Simulation summary

[ωB97M-V//ωB97X-D3(BJ)] gas-phase conversion of WO2Cl2 to WO2(SiCl3)Cl via silylation by SiHCl3 with release of HCl (remark: not checked against measurements): enthalpy change of the reaction at 298 K = 120.5 kJ/mol, ΔrG(100 °C, 1 bar) = 125.1 kJ/mol, ΔrG(200 °C, 1 bar) = 127.4 kJ/mol, ΔrG(300 °C, 1 bar) = 129.9 kJ/mol, ΔrG(400 °C, 1 bar) = 132.4 kJ/mol
[r²SCAN+rVV10] Rh_2 cluster on the hydroxylated (-111) surface of monoclinic HfO2 with 2.3 nm⁻² terminal OH and 2.3 nm⁻² bridging OH, lowest form found, unreacted with the surface (remark: this method missed its lab check; rests on an intact structure that is metastable against reacting with the surface): energy per atom above the bulk-metal reference = 2.72 eV, cohesive energy per atom of the adsorbed cluster, including its bonding to the surface, vs. free atoms (positive = bound) = 3.07 eV
[binary-encounter-Bethe (BEB) theory on G0W0 levels//ωB97X-D3(BJ)] gaseous Sc(OMe), name: methoxoscandium (remark: not checked against measurements): Maxwellian electron-impact ionization rate coefficient at Te = 2 eV = 2.4e-15 m³/s, Maxwellian electron-impact ionization rate coefficient at Te = 3 eV = 9.1e-15 m³/s, Maxwellian electron-impact ionization rate coefficient at Te = 5 eV = 3.2e-14 m³/s, Maxwellian electron-impact ionization rate coefficient at Te = 10 eV = 1e-13 m³/s
[rev-vdW-DF2] the reaction Co(iPr-amd)2* → Co(CH3CH(CH3)NC(CH2)NCH(CH3)CH3)(iPr-amd)* + H* on Si-terminated CoSi2(111) precovered with 0.7 iPr-amd per nm², 1.49 nm² cell, iPr-amd: N,N'-diisopropylacetamidinate (remark: this method missed its lab check on clean surfaces' barriers; the barrier may be far too high, as the path may not begin at the reactant's lowest pose; the clean surface was searched harder than the layer; it binds differently on the clean surface): ΔΔE_TS (covered − clean, each vs. gas phase) = 1.76 eV
[LAK on r²SCAN geometries] amorphous InGaZnO_x (In/Ga/Zn molar ratio 2/1/2), In atom (neighbours O at 2.10, 2.14 and 2.17 Å; nearest metal Ga at 2.96 Å; 1.73 Å from the defect) with the most spin in its sphere at an O vacancy holding one H (charge 0; as H on metal; the missing O was bonded to 2 In and 1 Ga; nearest metals Ga at 1.6 Å, In at 1.7 Å, Ga at 3.3 Å, In at 3.4 Å and Zn at 3.5 Å) (remark: not checked against measurements; a learned potential made the glass; it may ionize in a larger cell; the isotropic part lacks core polarization; this form is never the stable one in HSE06): ¹¹⁵In hyperfine tensor average (Axx + Ayy + Azz)/3 = 6585 MHz, ¹¹⁵In HFCC (smallest-magnitude principal component) = 6483 MHz, ¹¹⁵In hyperfine coupling tensor principal component (intermediate in magnitude) = 6486 MHz, principal ¹¹⁵In hyperfine coupling constant of greatest magnitude = 6788 MHz
[r²SCAN ΔSCF on r²SCAN+rVV10 geometries] amorphous Al2O3 with 7.2 OH per nm², C atom (in C11H24N3Zr; bonded to 3 H and N; one of 6 alike) of reacted ZrCp(NMe2)3 (turned into C11H24N3Zr (with H from the slab, on O)), coverage 0.45 per nm² (remark: not checked against measurements; one small patch, and a learned potential made the glass; the surface is metastable, as it has a lower form; other products may be lower): C 1s CLS w.r.t. C coordinated to 3 H and 1 N in the free CpZr(NMe2)3 molecule = 0.01 eV, initial-state part of the C 1s shift (relative to C bonded to 3 H and N in gaseous ZrCp(NMe2)3) = 0.65 eV, ΔBE_fs of C 1s referenced to C bonded to 3 H and N in gaseous ZrCp(NMe2)3 = -0.64 eV
[r²SCAN ΔSCF on HSE06 geometries] GaN with Si3N4 films on its polar faces, Si atom (bonded to 4 N at 1.68 to 1.96 Å; 2.4 Å from the defect's centre; 4.9 Å into the amorphous Si3N4 from the interface at the Ga face (0001) of GaN) at an N vacancy (charge +3; 3.7 Å into the amorphous Si3N4 from the interface at the Ga face (0001) of GaN) in a stack (remark: atoms' shifts narrowly missed their lab check; one small model of the interface; includes a wider rearrangement of the stack; a bond of the stack has broken; a lower structure may be missing; the frozen core made Si's shifts 12% too large in test molecules): ΔEB(Si 2p) referenced to the average line position inside the a-Si3N4 layer without the defect = 1.08 eV
[ωB97M-V/C-PCM//B3LYP-D4] wet-etch step in which OH⁻, with N(CH3)4⁺ present, breaks the Si-Si bond of Si(OH)F-Si on an edge of a ten-atom silicon cluster terminated by H (cluster model of the (100) Si face), in aqueous solution, 3 further explicit waters, etchant at 1 mol/L, its parts already together, associative path (remark: this method missed its lab check): ΔG of the product complex vs. separated reactants (25 °C) = -125.9 kJ/mol